ZrGe2 in Cmcm, no. 63, (001) face, 5.7 Å film by DFT-PBE (remark: doubtful) => DOS within ~0.2 eV of E_F 0.507 states/eV per atom
AlCoRhTi in P4mm, no. 99 by DFT-PBEsol => DOS within ~0.2 eV of E_F 0.628 states/eV per atom, average band velocity magnitude at E_F 2.689 10⁵ m/s
1T-PtSe2, isolated sheet, 4 layers by DFT (LDA) (remark: doubtful) => DOS within ~0.2 eV of E_F 0.201 states/eV per atom
SnAl3 in I4/mmm, no. 139, (100) face, 6.4 Å film by DFT-r2SCAN => DOS within ~0.2 eV of E_F 0.396 states/eV per atom